Formula & Symmetry & Case & Functional & Remark & Result \\
\hline
C1 N2 Nb2 Ta1 & P3m1 & neutral Nb-site vacancy (site 1 of 4), supercell size: 48 atoms, reference: pure elements & HSE06 & doubtful: it includes the strain energy of another functional's geometry & formation energy 4.24 eV \\
VCo4Al5 & P4/mmm & (110) surface, 4.0 Å film & r2SCAN & - & surface formation energy 2.38 J m-2 \\
Cu2 S3 Se1 Si1 Zn1 & Cm & (010)-oriented surface, film thickness 14.8 Å & HSE06 & - & calculated lowest direct bandgap 2.639 eV \\
Bi2 Cu1 In2 & C2/c & Ag incorporated on the In sublattice, 1 in every 12 substituted & PBEsol & - & density of states within about 0.4 eV of the Fermi energy 0.406 states/eV per atom \\
Nb$_2$AlC MAX phase & P6$_3$/mmc & Bi incorporated on the Al sublattice, 1 in every 8 substituted & WC & - & density of states within about 0.4 eV of the Fermi energy 0.408 states/eV per atom \\
Cu2 Rh1 Se4 & P2/m & neutral N at an interstitial site, supercell size: 28 atoms, reference: pure elements & BEEF-vdW & doubtful: it includes the strain energy of another functional's geometry & formation energy 2.91 eV \\
Ge1 La2 S5 & Pbam & neutral Ge-site vacancy, supercell of 32 atoms & r2SCAN-L & - & total magnetic moment per cell 0.006 μB; largest atomic spin magnetic moment 0.002 μB \\
Co1 Se2 Ti3 Zr3 & P$\bar{6}$2m & Cl incorporated on the Se sublattice, 25% Cl substitution & HSEsol & - & density of states within about 0.4 eV of the Fermi energy 0.477 states/eV per atom \\